Computed values

Task: estimate the LDA (VWN) result for PbAu$_5$ (space group #155).
Answer: calculated band gap 0.00 eV

Task: estimate the GGA-PBEsol result for BiNa$_2$KBr$_6$ (space group #146).
Answer: enthalpy of formation -1.40 eV/atom

Q: What does r²SCAN+SOC give for AlPdAuZr (space group #216)?
A: The average volume per atom is 17.2 Å³/atom.

Task: estimate the r²SCAN result for Mg$_2$Ag$_2$Sr$_3$P$_4$ (space group #164).
Answer: electron effective mass 0.45 m_e

Q: What does GFN1-xTB (tight binding) give for SnGe (space group R-3m) (-2% biaxial strain in the (0001) plane)?
A: The strain energy per atom is 5.132 meV atom⁻¹ and the mean in-plane stress (negative in compression) is -1.597 GPa.

Q: What does GGA-PBEsol give for NiCu2Al (space group P4/mmm) (remark: without LO-TO splitting)?
A: The ω$_{max}$(Γ) is 321 cm^-1.

Q: What does GGA-PBEsol give for 27R-silicon carbide ((0001) biaxial strain, ε = -1.6%)?
A: The calculated band gap is 1.82 eV.
Measurements on unstrained SiC (phase not stated) find a band gap of 3.26 eV.

Q: What does BLYP give for InLa$_2$CaN (space group #123)?
A: The DOS within ~0.2 eV of E$_F$ is 0.491 states/eV per atom.

Task: estimate the GW (G₀W₀@r²SCAN) result for pentalithium gallate (Li$_5$GaO$_4$) (space group #10).
Answer: calculated lowest direct bandgap 6.544 eV

Task: estimate the r²SCAN result for ZnZrO3 (space group Pnma).
Answer: enthalpy of formation -2.76 eV/atom

Q: What does r²SCAN+SOC give for Ti2WPd3Ge3 (space group Amm2)?
A: The DOS within ~0.2 eV of E$_F$ is 0.680 states/eV per atom.

Q: What does r²SCAN give for MoV$_2$O$_8$ (space group #35)?
A: The first-shell Mo bond distance (max.) is 1.901 Å.